Calculated properties

Formula  Space group  System  Method  Remark  Emission width at 0 K (hole capture at charge -2) [eV]
polar orthorhombic HfO2  Pca21, #29  vacant O site (VO), O site, CN = 4 (Hf), d_avg = 2.18 Å, M = 1 μB (q = -1), 0 μB (q = -2)  HISS  such values missed their lab check  0.47